| compound | symmetry | system | functional | remark | result |
|---|---|---|---|---|---|
| NiSi2 | Fm-3m | P on Si's site | GGA-PBEsol | not checked against measurements; the real crystal may never be dilute in its defects | formation energy relative to the most stable P site in the extreme Ni-rich limit, where a native defect has zero formation energy 0.00 eV; formation energy relative to the most stable P site in the extreme Si-rich limit, where a native defect has zero formation energy 0.16 eV; relative formation energy of P (most stable site = 0) at chemical potentials midway between the two limits 0.00 eV |
| NbSi2 | P6222 | interstitial P atom | r²SCAN | not checked against measurements | formation energy relative to the most stable P site in the extreme Nb-rich limit, where a native defect has zero formation energy 4.26 eV; formation energy relative to the most stable P site in the extreme Si-rich limit, where a native defect has zero formation energy 1.99 eV; relative formation energy of P (most stable site = 0) at chemical potentials midway between the two limits 3.12 eV |
| Mo3Si | Pm-3n | P-for-Si substitution | r²SCAN | not checked against measurements | formation energy relative to the most stable P site in the extreme Mo-rich limit, where a native defect has zero formation energy 0.00 eV; formation energy relative to the most stable P site in the extreme Si-rich limit, where a native defect has zero formation energy 0.59 eV; relative formation energy of P (most stable site = 0) at chemical potentials midway between the two limits 0.00 eV |
| Al3Sc | Pm-3m | interstitial P | GGA-PBEsol | not checked against measurements; a host atom left its site as it relaxed; may not be converged with the cell's size | formation energy relative to the most stable P site in the extreme Al-rich limit, where a native defect has zero formation energy 1.51 eV; formation energy relative to the most stable P site in the extreme Sc-rich limit, where a native defect has zero formation energy 2.31 eV; relative formation energy of P (most stable site = 0) at chemical potentials midway between the two limits 1.88 eV |
| Al | Fm-3m | P on Al's site | r²SCAN | not checked against measurements | formation energy above that of the most favorable P site 0.00 eV |
| CoSi | P213 | P-for-Co substitution | r²SCAN | not checked against measurements; may not be converged with the cell's size | formation energy relative to the most stable P site in the extreme Co-rich limit, where a native defect has zero formation energy 5.63 eV; formation energy relative to the most stable P site in the extreme Si-rich limit, where a native defect has zero formation energy 2.27 eV; relative formation energy of P (most stable site = 0) at chemical potentials midway between the two limits 3.95 eV |
| WSi2 | I4/mmm | off-center P on the W site | GGA-PBEsol | not checked against measurements | formation energy relative to the most stable P site in the extreme W-rich limit, where a native defect has zero formation energy 8.34 eV; formation energy relative to the most stable P site in the extreme Si-rich limit, where a native defect has zero formation energy 0.45 eV; relative formation energy of P (most stable site = 0) at chemical potentials midway between the two limits 4.40 eV |
| AlNi | Pm-3m | interstitial P atom | r²SCAN | not checked against measurements; may not be converged with the cell's size; may depend on the cell's size | formation energy relative to the most stable P site in the extreme Ni-rich limit, where a native defect has zero formation energy 4.33 eV; formation energy relative to the most stable P site in the extreme Al-rich limit, where a native defect has zero formation energy 3.30 eV; relative formation energy of P (most stable site = 0) at chemical potentials midway between the two limits 3.81 eV |
| Al2Cu | I4/mcm | P-for-Al substitution | RPBE | not checked against measurements | formation energy relative to the most stable P site in the extreme Cu-rich limit, where a native defect has zero formation energy 0.00 eV; formation energy relative to the most stable P site in the extreme Al-rich limit, where a native defect has zero formation energy 0.32 eV; relative formation energy of P (most stable site = 0) at chemical potentials midway between the two limits 0.00 eV |
| TaSi2 | P6222 | interstitial P atom | RPBE | not checked against measurements | formation energy relative to the most stable P site in the extreme Ta-rich limit, where a native defect has zero formation energy 4.98 eV; formation energy relative to the most stable P site in the extreme Si-rich limit, where a native defect has zero formation energy 3.10 eV; relative formation energy of P (most stable site = 0) at chemical potentials midway between the two limits 4.04 eV |
| NiSi | Pnma | P on Ni's site | r²SCAN | not checked against measurements | formation energy relative to the most stable P site in the extreme Ni-rich limit, where a native defect has zero formation energy 4.26 eV; formation energy relative to the most stable P site in the extreme Si-rich limit, where a native defect has zero formation energy 0.05 eV; relative formation energy of P (most stable site = 0) at chemical potentials midway between the two limits 2.15 eV |
| MoSi2 | I4/mmm | off-center P on Mo's site | RPBE | not checked against measurements | formation energy relative to the most stable P site in the extreme Mo-rich limit, where a native defect has zero formation energy 8.29 eV; formation energy relative to the most stable P site in the extreme Si-rich limit, where a native defect has zero formation energy 0.25 eV; relative formation energy of P (most stable site = 0) at chemical potentials midway between the two limits 4.27 eV |
| Nb | Im-3m | substitutional P dopant | RPBE | not checked against measurements | formation energy above that of the most favorable P site 0.00 eV |